CH3CH(CH3)OH adsorbed on (111)-oriented iridium after prior adsorption of 1.9 C₅H₅ groups per nm² (1.61 nm² cell) was studied in rev-vdW-DF2 (remark: this method missed its lab check on clean surfaces; the layer has a lower arrangement that the search missed), where its adsorption energy ΔE_ads (exothermic negative) equals -0.68 eV.
Mo(C5H7O2)3 adsorbed on B-modified Mo(110) (24.0 B adatoms per nm²) (1.75 nm² cell, acac: acetylacetonate) was studied in r²SCAN+rVV10//rev-vdW-DF2 (remark: the same calculation in rev-vdW-DF2 missed its lab check on clean surfaces; the search may have missed a lower arrangement of the layer), where its adsorption energy ΔE_ads (exothermic negative) equals -1.91 eV.
adsorbed AlFI2 on the Al-terminated ZrAl3(110) slab in the D0₂₃ structure was studied in r²SCAN+rVV10//rev-vdW-DF2 (remark: the same calculation in rev-vdW-DF2 missed its lab check), where its adsorption energy ΔE_ads (exothermic negative) equals -2.78 eV and its formation energy w.r.t. Al(s) + HF(g) + HI(g) + H2(g) equals -5.93 eV.
Al(C2H5)3/RuAl(100) (Al-terminated) with 3.1 Cp/nm² preadsorbed (1.61 nm² cell) was studied in r²SCAN+rVV10//rev-vdW-DF2 (remark: the same calculation in rev-vdW-DF2 missed its lab check on clean surfaces), where its adsorption energy ΔE_ads (exothermic negative) equals -0.96 eV.
C2H2* on Al/Co-terminated CoAl(110) precovered with 4.4 CO/nm² (0.91 nm² cell) was studied in RPBE//rev-vdW-DF2 (remark: the same calculation in rev-vdW-DF2 missed its lab check on clean surfaces), where its adsorption energy ΔE_ads (exothermic negative) equals -2.21 eV and its coverage-induced change in adsorption energy from the clean surface (positive if weaker) equals 0.10 eV.
(CH3)2NNH2 adsorbed on the (111) face of rhodium with an existing adlayer of 1.9 acac/nm² (1.57 nm² cell, acac: acetylacetonate) was studied in rev-vdW-DF2 (remark: this method missed its lab check on clean surfaces), where its adsorption energy ΔE_ads (exothermic negative) equals -1.78 eV.
Within optB88-vdW//rev-vdW-DF2, RuO4 adsorbed on Ru/Si-terminated CsCl-type RuSi(110) precovered with 7.2 CH3 per nm² (0.97 nm² cell) (remark: the same calculation in rev-vdW-DF2 missed its lab check on clean surfaces; the surface itself rearranges; an adsorbed state may be short-lived) is found to have an adsorption energy ΔE_ads (exothermic negative) of -4.58 eV and a coverage-induced change in adsorption energy from the clean surface (positive if weaker) of 0.68 eV.
Within r²SCAN+rVV10//rev-vdW-DF2, SiCl4 on tetragonal MoSi2(112), Si-terminated, precovered with CO (8.1 nm⁻²) (1.24 nm² cell) (remark: the same calculation in rev-vdW-DF2 missed its lab check on clean surfaces; the surface itself rearranges; the layer rearranges into a lower form than its reference; an adsorbed state may be short-lived; the layer has a lower arrangement that the search missed; may include a further rebuilding of the surface) is found to have an adsorption energy ΔE_ads (exothermic negative) of -0.54 eV and a coverage-induced change in adsorption energy from the clean surface (positive if weaker) of -0.11 eV.
Within r²SCAN+rVV10, CH4 on the (101) surface of α-cristobalite SiO2 carrying 4.9 Si–H groups per nm² (coverage 0.61 per nm², intact) (remark: not checked against measurements) is found to have an adsorbate binding energy Eb (more negative = stronger binding) of -0.14 eV.
HBr adsorbed on hydroxylated tetragonal SrTiO3(001), SrO-terminated, with 3.3 OH bridging two Sr and 3.3 lattice OH per nm² (coverage 0.83 per nm², intact) was studied in ωB97M-V//r²SCAN+rVV10 (remark: not checked against measurements; the real surface's reconstruction is left out; the surface is metastable, as it has a lower form; at best metastable, as a reacted form is lower in r2SCAN+rVV10), where its adsorbate binding energy Eb (more negative = stronger binding) equals -0.38 eV.
C2H2* on Al/Rh-terminated RhAl(110) precovered with 15.8 Al*/nm² (1.01 nm² cell) was studied in r²SCAN+rVV10//rev-vdW-DF2 (remark: the same calculation in rev-vdW-DF2 missed its lab check on clean surfaces; the surface itself rearranges), where its adsorption energy ΔE_ads (exothermic negative) equals -2.13 eV and its coverage-induced change in adsorption energy from the clean surface (positive if weaker) equals 0.54 eV.
Within RPBE//rev-vdW-DF2, ScBr3 adsorbed on the Sc-precovered (10.3 nm⁻²), Al/Sc-terminated (111) surface of Al3Sc (1.16 nm² cell) (remark: the same calculation in rev-vdW-DF2 missed its lab check on clean surfaces; an adsorbed state may be short-lived; it may split as it lands) is found to have an adsorption energy ΔE_ads (exothermic negative) of -3.45 eV and a coverage-induced change in adsorption energy from the clean surface (positive if weaker) of -1.47 eV.
O2 adsorbed on the (10-15) face of ruthenium with an existing adlayer of 1.8 acac/nm² (1.69 nm² cell, acac: acetylacetonate) was studied in rev-vdW-DF2 (remark: this method missed its lab check on clean surfaces; an adsorbed state may be short-lived; only a state on top of the layer, and a chemisorbed one may have been missed; it may split as it lands), where its adsorption energy ΔE_ads (exothermic negative) equals -0.14 eV.
Within HSE06-D3//r²SCAN+rVV10, SiH2I2/GaN(0001) with NH2 and NH3 on the top-layer Ga atoms in a 3:1 ratio (coverage 0.95 per nm², intact) (remark: not checked against measurements; the slab has an unscreened polarization field) is found to have an adsorbate binding energy Eb (more negative = stronger binding) of -0.60 eV.
CH3 adsorbed on Si-terminated CoSi2(111) precovered with 1.3 iPr-amd per nm² (1.49 nm² cell, iPr-amd: N,N'-diisopropylacetamidinate) was studied in RPBE//rev-vdW-DF2 (remark: the same calculation in rev-vdW-DF2 missed its lab check on clean surfaces), where its adsorption energy ΔE_ads (exothermic negative) equals -1.65 eV.
Co(CH2CHCH2)(CO)3 adsorbed on Co/Si-terminated CoSi(100) precovered with 20.5 Co per nm² (1.56 nm² cell) was studied in rev-vdW-DF2 (remark: this method missed its lab check on clean surfaces; an adsorbed state may be short-lived; it may split as it lands), where its adsorption energy ΔE_ads (exothermic negative) equals -4.10 eV.